Calculated properties

With optB88-vdW//rev-vdW-DF2, we obtain for N<sub>2</sub>O* → NO* + N* on Ir(111) precovered with 7.8 Cl/nm² (1.03 nm² cell) (remark: the same calculation in rev-vdW-DF2 missed its lab check on clean surfaces' barriers; the search may have missed a lower arrangement of the layer; an earlier saddle may be higher) an activation barrier from the adsorbed reactant of 0.97 eV and an energy of the transition state relative to the gas-phase reactant of 0.74 eV. Calculations on Al(CH<sub>3</sub>CH(CH<sub>2</sub>)CH<sub>3</sub>)I* -> AlI* + CH<sub>3</sub>CH(CH<sub>2</sub>)CH<sub>3</sub>* on D023-ZrAl<sub>3</sub>(110), Al terminated with optB88-vdW//rev-vdW-DF2 (remark: the same calculation in rev-vdW-DF2 missed its lab check) yield an activation barrier from the adsorbed reactant of 0.51 eV. Calculations on the reaction SiH3CH3* → CH3* + SiH3* on Si-terminated tetragonal WSi2(112) precovered with 4.8 CH3 per nm² (1.24 nm² cell) with r²SCAN+rVV10//rev-vdW-DF2 (remark: the same calculation in rev-vdW-DF2 missed its lab check on clean surfaces' barriers; the surface itself rearranges; the layer rearranges into a higher form than its reference, and a lower one may exist; DFT didn't follow the whole path; further bonds break past the saddle) yield an activation barrier from the adsorbed reactant of 1.74 eV, a reverse activation barrier from the separately adsorbed products of 0.96 eV, an energy of the transition state relative to the gas-phase reactant of 1.51 eV and an energy of the transition state less that on the clean surface, both relative to the gas of 0.64 eV. With r²SCAN+rVV10//rev-vdW-DF2, we obtain for the reaction Mo(PhEt)2* → Mo(cyclo[C(CHCH3)CHCHCHCHCH])(PhEt)* + H* on Mo(321) precovered with 5.4 CO per nm² (1.67 nm² cell, PhEt: ethylbenzene) (remark: the same calculation in rev-vdW-DF2 missed its lab check on clean surfaces' barriers; an adsorbate's ring lies on the surface, and has nearly left its metal; the barrier may be too low, as DFT didn't follow the whole path) an activation barrier from the adsorbed reactant of 0.77 eV. With rev-vdW-DF2, we obtain for the reaction HCOOH* → HCO* + OH* on Ru(0001) precovered with 1.3 cod per nm² (1.59 nm² cell, cod: 1,5-cyclooctadiene) (remark: this method missed its lab check on clean surfaces' barriers) an activation barrier from the adsorbed reactant of 0.15 eV and a reverse activation barrier from the separately adsorbed products of 0.66 eV. Calculations on Br transfer from adsorbed SiHBr<sub>2</sub> to the Mo/Si-terminated tetragonal MoSi<sub>2</sub>(110) surface to give SiHBr* and Br* with optB88-vdW//rev-vdW-DF2 (remark: the same calculation in rev-vdW-DF2 missed its lab check; the saddle has no imaginary mode on a rigid slab; the saddle is mainly another motion than the bond's breaking) yield an activation barrier from the adsorbed reactant of 0.24 eV. With rev-vdW-DF2, we obtain for the reaction Ni(iPr-amd)2* → Ni(CH3CH(CH2)NC(CH3)NCH(CH3)CH3)(iPr-amd)* + H* on Al/Ni-terminated NiAl(110) precovered with 8.5 H per nm² (1.64 nm² cell, iPr-amd: N,N'-diisopropylacetamidinate) (remark: this method missed its lab check on clean surfaces' barriers; the barrier may be too low, as DFT didn't follow the whole path) an activation barrier from the adsorbed reactant of 1.14 eV. Calculations on the elementary step RhCl<sub>2</sub>* + * → RhCl* + Cl* on Rh(100) with r²SCAN+rVV10//rev-vdW-DF2 (remark: the same calculation in rev-vdW-DF2 missed its lab check) yield an activation barrier from the adsorbed reactant of 0.24 eV. With r²SCAN+rVV10//rev-vdW-DF2, we obtain for the RhCl3* → RhCl2* + Cl* step on RhSi(011) with Si termination, MnP prototype, axes b < a < c, and 8.2 I per nm² preadsorbed (1.58 nm² of surface per periodic cell) (remark: the same calculation in rev-vdW-DF2 missed its lab check on clean surfaces' barriers; the layer rearranges into a higher form than its reference, and a lower one may exist; the saddle has no imaginary mode on a rigid slab) an activation barrier from the adsorbed reactant of 0.70 eV. Calculations on MoO<sub>2</sub>NBr* dissociation to MoO<sub>2</sub>Br* and N* on β-Mo<sub>2</sub>N(001) (Mo/N termination) with r²SCAN+rVV10//rev-vdW-DF2 (remark: the same calculation in rev-vdW-DF2 missed its lab check) yield an activation barrier from the adsorbed reactant of 0.99 eV. Calculations on the dissociation of SiH<sub>3</sub>CH<sub>3</sub>* into SiH<sub>2</sub>CH<sub>3</sub>* and H* on the Si-terminated C54 TiSi<sub>2</sub>(111) surface precovered with 17.6 Ti atoms/nm² (1.36 nm² cell) with RPBE//rev-vdW-DF2 (remark: the program warned about an electronic state; an adsorbed state may be short-lived; it may split as it lands) yield an activation barrier from the adsorbed reactant of 0.03 eV. With rev-vdW-DF2, we obtain for the reaction Ti(CH3)Cl3* → TiCl3* + CH3* on Al-terminated γ-TiAl(110) precovered with 6.6 C2H5 per nm² (1.37 nm² cell) (remark: this method missed its lab check on clean surfaces' barriers; the surface itself rearranges; an adsorbed state may be short-lived; the barrier may be far too high, as the path may not begin at the reactant's lowest pose; the layer rearranges into a higher form than its reference, and a lower one may exist; may include a further rebuilding of the surface) an activation barrier from the adsorbed reactant of 3.00 eV. Calculations on dissociation of adsorbed Ir(CH<sub>2</sub>CHCH) into adsorbed Ir and adsorbed CH<sub>2</sub>CHCH on Al/Ir-terminated IrAl(110) precovered with 5.9 Al(CH<sub>3</sub>)/nm² (1.02 nm² cell) with optB88-vdW//rev-vdW-DF2 (remark: the same calculation in rev-vdW-DF2 missed its lab check on clean surfaces' barriers; the layer rearranges into a higher form than its reference, and a lower one may exist; an adsorbed state may be short-lived; the saddle is mainly another motion than the bond's breaking) yield an activation barrier from the adsorbed reactant of 1.86 eV. Calculations on the surface reaction cyclo[CH<sub>2</sub>CH<sub>2</sub>CH<sub>2</sub>CH<sub>2</sub>CH<sub>2</sub>CH<sub>2</sub>](ads) → cyclo[CH<sub>2</sub>CH<sub>2</sub>CH<sub>2</sub>CH<sub>2</sub>CH<sub>2</sub>CH](ads) + H(ads) on Ti<sub>5</sub>Si<sub>3</sub>(0001) with mixed Si/Ti termination with RPBE//rev-vdW-DF2 (remark: the program warned about an electronic state; the reactant is unbound in this method, so this means little) yield an activation barrier from the adsorbed reactant of 0.80 eV. With rev-vdW-DF2, we obtain for the reaction Co(iPr-amd)2* → Co(CH3CH(CH2)NC(CH3)NCH(CH3)CH3)(iPr-amd)* + H* on Co/Si-terminated CoSi(100) precovered with 14.1 Si per nm² (1.56 nm² cell, iPr-amd: N,N'-diisopropylacetamidinate) (remark: this method missed its lab check on clean surfaces' barriers; the surface itself rearranges; DFT didn't follow the whole path) an activation barrier from the adsorbed reactant of 2.10 eV and an energy of the transition state relative to the gas-phase reactant of -0.16 eV. Calculations on the reaction CH3* → CH2* + H* on Al/Ru-terminated RuAl(110) with RPBE//rev-vdW-DF2 yield an activation barrier from the adsorbed reactant of 0.32 eV.